- ZnTe (F-43m, #216), Hg_Zn at the (111) intrinsic stacking fault, defect charge of 0: r2SCAN meta-GGA Q<sub>Bader</sub>(Hg), site nearest the fault plane 0.17 e, shortest interatomic distance from Hg at the site adjacent to the fault plane (closest site) 2.8 Å, Q<sub>Bader</sub>(Hg), far from the fault 0.16 e, nearest-neighbor distance of Hg far from the fault 2.802 Å, relaxation volume at a bulk-like site far from the fault plane 12.3 Å3